DFT results

With GGA-PBEsol, we obtain for AuNi (0 0 1) [P4/nmm, No. 129] (13.9 Å film) a mean nearest-neighbor separation of 2.507 Å, a film thickness (nucleus to nucleus) of 11.63 Å and a shortest interatomic distance of 2.380 Å.
With HSE, we obtain for ZrCaO₃ (0 1 0) [Cmcm, No. 63] (5.2 Å film) a mean nearest-neighbor separation of 2.078 Å, a film thickness (nucleus to nucleus) of 4.241 Å and a shortest interatomic distance of 2.042 Å.
With HSE, we obtain for the (100) surface of Al3BP3As [Pmm2] (9.2 Å film) a mean nearest-neighbor separation of 2.225 Å, a film thickness (nucleus to nucleus) of 8.352 Å and a shortest interatomic distance of 1.933 Å.
With GGA-PBEsol, we obtain for NiPd₂Co₂ (112̄0) [R3m, No. 160] (3.9 Å film) a mean nearest-neighbor separation of 2.381 Å, a film thickness (nucleus to nucleus) of 2.733 Å and a shortest interatomic distance of 2.176 Å.
With r²SCAN, we obtain for CrGeO₄ (1 1 0) [I4₁md, No. 109] (4.4 Å film) a mean nearest-neighbor separation of 1.783 Å, a film thickness (nucleus to nucleus) of 4.065 Å and a shortest interatomic distance of 1.764 Å.
Calculations on Cu₆NiCo (112̄0) [R3m, No. 160] (3.7 Å film) with GGA-PBEsol yield a mean nearest-neighbor separation of 2.391 Å, a film thickness (nucleus to nucleus) of 2.419 Å and a shortest interatomic distance of 2.148 Å.
Calculations on the (11-20) surface of RbK3Na2As2 [P3m1] (10.6 Å film) with HSE yield a mean nearest-neighbor separation of 3.155 Å, a film thickness (nucleus to nucleus) of 9.145 Å and a shortest interatomic distance of 2.827 Å.
Calculations on the (101) surface of Ti2TaCo3 [P4/mmm] (11.0 Å film) with r²SCAN yield a mean nearest-neighbor separation of 2.503 Å, a film thickness (nucleus to nucleus) of 10.22 Å and a shortest interatomic distance of 2.432 Å.
With r²SCAN, we obtain for Sn₃PtRu₂Mg₃ (101̄0) [P6̄2m, No. 189] (6.5 Å film) a mean nearest-neighbor separation of 2.669 Å, a film thickness (nucleus to nucleus) of 5.148 Å and a shortest interatomic distance of 2.641 Å.
With r²SCAN, we obtain for Ag₅Pd₂La₄ (1 0 0) [P2/m, No. 10] (7.4 Å film) a mean nearest-neighbor separation of 2.808 Å, a film thickness (nucleus to nucleus) of 6.054 Å and a shortest interatomic distance of 2.707 Å.
Calculations on a free-standing 2D crystal of InSnSbTe₄ [R3m, No. 160] (2 layers) with rev-vdW-DF2 yield a mean nearest-neighbor separation of 3.042 Å, a thickness between the outermost atoms of 24.52 Å and an average spacing between adjacent layers of 13.64 Å.
Calculations on Ga₃ZnY (1 0 0) [I4mm, No. 107] (6.2 Å film) with r²SCAN yield a mean nearest-neighbor separation of 2.672 Å, a film thickness (nucleus to nucleus) of 4.780 Å and a shortest interatomic distance of 2.486 Å.
With r²SCAN, we obtain for AgRh₂Sc₃ (1 1 0) [P4/mmm, No. 123] (4.5 Å film) a mean nearest-neighbor separation of 2.640 Å, a film thickness (nucleus to nucleus) of 2.332 Å and a shortest interatomic distance of 2.579 Å.
Calculations on a free-standing 2D crystal of VTaSnS₆ [Cm, No. 8] (2 layers) with r2SCAN+D3(BJ) yield a mean nearest-neighbor separation of 2.430 Å, a thickness between the outermost atoms of 8.729 Å and an average spacing between adjacent layers of 5.820 Å.
Calculations on CaSiN₂ (1 1 0) [I4̄2d, No. 122] (5.5 Å film) with HSE yield a mean nearest-neighbor separation of 1.866 Å, a film thickness (nucleus to nucleus) of 4.360 Å and a shortest interatomic distance of 1.636 Å.
With GGA-PBEsol, we obtain for the (110) surface of Mn5Fe2Ni3 [P4/mmm] (6.0 Å film) (remark: doubtful) a mean nearest-neighbor separation of 2.382 Å, a film thickness (nucleus to nucleus) of 4.277 Å and a shortest interatomic distance of 2.270 Å.